{"formula": "Ba8N4BrClI2", "sg": "No. 10", "xc": "r2SCAN meta-GGA", "formation energy from the elements [eV per atom]": -1.46}
{"formula": "ZrMoS2Te2", "sg": "No. 8", "case": "two-dimensional crystal, 1 layer", "xc": "HSE06+D3(BJ)", "remark": "doubtful: it includes the strain energy of another functional's geometry", "formation energy from the elements [eV per atom]": -0.69}
{"formula": "TaV8Mo", "sg": "C2/m", "xc": "MACE-MPA-0 (machine-learned potential)", "formation energy from the elements [eV per atom]": -0.01}
{"formula": "KRhSe2", "sg": "R-3m", "xc": "PET-MAD-S 1.6 (machine-learned potential)", "formation energy from the elements [eV per atom]": -0.88}
{"formula": "Hf2Zr2TiN5", "sg": "No. 107", "xc": "r2SCAN+SOC", "remark": "doubtful: it includes the strain energy of another functional's geometry", "formation energy from the elements [eV per atom]": -1.89}
{"formula": "Ba4Pt8As3P", "sg": "C222", "xc": "r2SCAN meta-GGA", "formation energy from the elements [eV per atom]": -0.94}
{"formula": "Co3IrPt4Si4", "sg": "I-42m", "xc": "SOGGA11", "formation energy from the elements [eV per atom]": -0.46}
{"formula": "CdZnPbGeAs4", "sg": "No. 82", "xc": "DFT (PBEsol)", "formation energy from the elements [eV per atom]": 0.00}
{"formula": "Sr2InAs2", "sg": "No. 36", "xc": "r2SCAN meta-GGA", "remark": "doubtful: it includes the strain energy of another functional's geometry", "formation energy from the elements [eV per atom]": -1.01}
{"formula": "Ga2AlAsS3", "sg": "No. 8", "xc": "r2SCAN meta-GGA", "formation energy from the elements [eV per atom]": -0.80}
{"formula": "Ca8Mg2Rh", "sg": "No. 12", "xc": "r2SCAN+SOC", "remark": "doubtful: it includes the strain energy of another functional's geometry", "formation energy from the elements [eV per atom]": -0.10}
{"formula": "SrLaAu3", "sg": "No. 63", "xc": "DFT (PBEsol)", "formation energy from the elements [eV per atom]": -0.73}
{"formula": "Co4V2Si3Ge", "sg": "No. 38", "xc": "r2SCAN+rVV10", "remark": "doubtful: it includes the strain energy of another functional's geometry", "formation energy from the elements [eV per atom]": -0.19}
{"formula": "Ta4CoAl", "sg": "P4/mcc", "xc": "r2SCAN+rVV10", "formation energy from the elements [eV per atom]": -0.19}
{"formula": "BiFeO3", "sg": "No. 167", "xc": "MS-PBEl", "formation energy from the elements [eV per atom]": -1.05}
{"formula": "Zr3TiN4", "sg": "No. 139", "xc": "HSE06 hybrid DFT", "remark": "doubtful: it includes the strain energy of another functional's geometry", "formation energy from the elements [eV per atom]": -1.79}
{"formula": "Cr2Se2ClI", "sg": "Pmm2", "case": "sheet, 1 layer", "xc": "rVV10", "formation energy from the elements [eV per atom]": -0.65}
{"formula": "TaMoSe4", "sg": "C2/m", "xc": "rev-vdW-DF2", "formation energy from the elements [eV per atom]": -0.74}
{"formula": "BeHgS2", "sg": "I-42d", "xc": "r2SCAN meta-GGA", "formation energy from the elements [eV per atom]": -0.68}
{"formula": "SmMoO4", "sg": "I41/amd", "xc": "r2SCAN meta-GGA", "formation energy from the elements [eV per atom]": -2.78}
{"formula": "La3AgAl3Ge2", "sg": "No. 189", "xc": "r2SCAN+SOC", "remark": "doubtful: it includes the strain energy of another functional's geometry", "formation energy from the elements [eV per atom]": -0.64}
{"formula": "Sr3AsSb", "sg": "Pmmn", "xc": "r2SCAN meta-GGA", "formation energy from the elements [eV per atom]": -1.30}
{"formula": "ZrCoGa", "sg": "No. 189", "xc": "DFT (PBEsol)", "formation energy from the elements [eV per atom]": -0.61}
{"formula": "cubic Rb3Bi", "sg": "Fm-3m", "xc": "HSE06 hybrid DFT", "formation energy from the elements [eV per atom]": -0.36}